gaseous ZrOBr2, name: dibromooxozirconium
functional: binary-encounter-Bethe (BEB) theory on Hartree-Fock orbitals with an ωB97M-V threshold
remark: not checked against measurements; Hartree-Fock's electronic state may differ from DFT's
electron-impact TICS at 100 eV: 12.2 Å²
electron-impact TICS at 200 eV: 9.54 Å²
electron-impact TICS at 500 eV: 5.55 Å²
electron-impact TICS at 1000 eV: 3.35 Å²

gaseous MoF4(OH), name: tetrafluoro(hydroxo)molybdenum
functional: binary-encounter-Bethe (BEB) theory on Hartree-Fock orbitals with an ωB97M-V threshold
remark: not checked against measurements; Hartree-Fock's electronic state may differ from DFT's
electron-impact TICS at 100 eV: 8.53 Å²
electron-impact TICS at 200 eV: 8.03 Å²
electron-impact TICS at 500 eV: 5.40 Å²
electron-impact TICS at 1000 eV: 3.46 Å²